Measurements on W3Si (Pm-3n) find a band gap of 0 eV (A15, a metal, no gap). DFT (r2SCAN) predicts that A15 W3Si has a calculated Eg of 0.00 eV. DFT (r2SCAN) gives TaIrP (space group #62) a calculated Eg of 0.00 eV. DFT (PBEsol) gives MnFeNi4GaSi (space group P4mm) (2 + 2 superlattice) a formation energy of -0.32 eV per atom. DFT (r2SCAN) predicts that LuScSe2 (space group P-3m1) (4 + 4 superlattice) has a mass per unit volume of 7.336 g/cm3, a nearest-neighbor distance averaged over all atoms of 2.742 angstrom, a lattice parameter a of 3.860 angstrom, a lattice parameter c of 26.52 angstrom, an average distance from Sc to its 6 nearest neighbors of 2.746 angstrom and an average distance from Lu to its 6 nearest neighbors of 2.812 angstrom.